DFT results

Crystal	System	Method	Remark	Result
In diffusion along the coincidence interface between Ir (111) and the O-terminated (0001) face of α-quartz SiO2	13:4 surface unit cells, twist angle 13.9°, in-plane strain in SiO2 of -0.4% and -0.4%	RPBE	the same calculation in r2SCAN missed its lab check; an idealized interface; metastable, as the host can rebuild around the defect; may depend on the cell's width	Q = E_f + Em along [-101] (E_f = 0 if no defect must form) 1.85 eV; Q = E_f + Em along [1-21] (E_f = 0 if no defect must form) 1.85 eV; activation energy difference relative to bulk diffusion, along the easiest direction -1.82 eV; Qgb,min − Q_bulk + E_seg -3.65 eV
carbon diffusion in the Rh lattice	-	r2SCAN+rVV10	the same calculation in r2SCAN missed its lab check	Q = E_f + Em (E_f = 0 if no defect must form) 1.68 eV
Ir diffusion along the (10-11)[1-210] symmetric tilt grain boundary in hcp Ru	-	PBEsol	the same calculation in r2SCAN missed its lab check	Q = E_f + Em along [1-210] (E_f = 0 if no defect must form) 4.08 eV; Q = E_f + Em along [10-1-2] (E_f = 0 if no defect must form) 4.87 eV; activation energy difference relative to bulk diffusion, along the easiest direction -1.62 eV; Qgb,min − Q_bulk + E_seg -1.63 eV
F diffusion along the Σ3 (110) twist grain boundary in bcc W	-	PBEsol	the same calculation in r2SCAN missed its lab check	Q = E_f + Em along [1-12] (E_f = 0 if no defect must form) 1.10 eV; Q = E_f + Em along [1-1-1] (E_f = 0 if no defect must form) 1.14 eV; activation energy difference relative to bulk diffusion, along the easiest direction 0.06 eV; Qgb,min − Q_bulk + E_seg -0.91 eV
Sb diffusion along the coincidence interface of Ru(0001) with Ti-terminated TiN(111)	16:13 surface unit cells, twist angle 13.9°, in-plane strain in TiN of 0.3% and 0.3%	PBEsol	the same calculation in r2SCAN missed its lab check; an idealized interface	Q = E_f + Em along [2-1-10] (E_f = 0 if no defect must form) 3.96 eV; Q = E_f + Em along [01-10] (E_f = 0 if no defect must form) 3.96 eV; activation energy difference relative to bulk diffusion, along the easiest direction -1.06 eV; Qgb,min − Q_bulk + E_seg -2.02 eV
Ti diffusion along the coincidence interface of Mo(001) with TiN(001)	8:9 surface unit cells, twist angle 45°, in-plane strain in TiN of -0.7% and -0.7%	PBEsol	the same calculation in r2SCAN missed its lab check; an idealized interface	Q = E_f + Em along [010] (E_f = 0 if no defect must form) 2.41 eV; Q = E_f + Em along [-100] (E_f = 0 if no defect must form) 2.41 eV; activation energy difference relative to bulk diffusion, along the easiest direction -1.97 eV; Qgb,min − Q_bulk + E_seg -2.19 eV
Ti diffusion along the Σ5 (210)[001] symmetric tilt grain boundary in fcc Ir	-	RPBE	the same calculation in r2SCAN missed its lab check	Q = E_f + Em along [001] (E_f = 0 if no defect must form) 2.72 eV; Q = E_f + Em along [1-20] (E_f = 0 if no defect must form) 2.88 eV; activation energy difference relative to bulk diffusion, along the easiest direction -1.43 eV; Qgb,min − Q_bulk + E_seg -1.54 eV
H diffusion along the Σ7 (321)[-111] symmetric tilt grain boundary in bcc Mo	-	RPBE	the same calculation in r2SCAN missed its lab check	Q = E_f + Em along [-111] (E_f = 0 if no defect must form) 0.17 eV; Q = E_f + Em along [1-45] (E_f = 0 if no defect must form) 0.94 eV; activation energy difference relative to bulk diffusion, along the easiest direction 0.01 eV; Qgb,min − Q_bulk + E_seg -0.75 eV
diffusion of tantalum along the Σ3 (111)[1-10] symmetrical tilt grain boundary in face-centered cubic copper	-	PBEsol	the same calculation in r2SCAN missed its lab check	Q = E_f + Em along [1-10] (E_f = 0 if no defect must form) 1.91 eV; Q = E_f + Em along [11-2] (E_f = 0 if no defect must form) 1.91 eV; activation energy difference relative to bulk diffusion, along the easiest direction -0.06 eV; Qgb,min − Q_bulk + E_seg -0.06 eV
Cl diffusion along the coincidence interface of Cu(111) with C-terminated 3C-SiC(-1-1-1)	13:9 surface unit cells, twist angle 13.9°, in-plane strain in SiC of -1.4% and -1.4%	PBEsol	the same calculation in r2SCAN missed its lab check; an idealized interface	Q = E_f + Em along [-101] (E_f = 0 if no defect must form) 1.80 eV; Q = E_f + Em along [1-21] (E_f = 0 if no defect must form) 1.80 eV; activation energy difference relative to bulk diffusion, along the easiest direction 0.20 eV; Qgb,min − Q_bulk + E_seg -0.55 eV